DFT results

Formula; Symmetry; System; Method; Result; lab value
AgPbAs; P42/mmc; at 1.5 GPa; GGA-PBEsol; lowest zone-center optical phonon frequency (negative if imaginary) -64.58 1/cm; -
TiSiN2O; No. 9; at 4 GPa; MS2; mean atomic volume 13.4 Å³/atom; -
Hf5Al2C3; R-3m; -2.4% biaxial strain in the (0001) plane; SevenNet-0 (machine-learned potential); "strain energy 12.61 meV atom⁻¹; mean biaxial stress (tension positive) -5.392 GPa"; -
Cu5Co6Ru3; No. 156; -1% uniaxial strain along [0001]; GGA-PBEsol; mean atomic volume 11.4 Å³/atom; -
LiNbO3-type TiZnO3; -; -; HSE; theoretical electronic band gap 4.46 eV; TiZnO3 (R-3): band gap = 3.1 eV
ordered Sn0.5Ge0.25Si0.25; No. 115; -1.5% biaxial strain in the (001) plane, other dimensions held; GGA-PBEsol; "average nearest-neighbor distance ⟨d_NN⟩ 2.587 Å; minimum distance from Si to its nearest neighbors 2.580 Å; longest Si–X distance (X = first-shell neighbor) 2.580 Å"; -
cuprite-type Au2O; -; -; GGA-PBEsol; bulk modulus B_0 119 GPa; -
Y2Al3BN6; P3m1; -; GGA-PBE; theoretical E_g (direct) 2.102 eV; -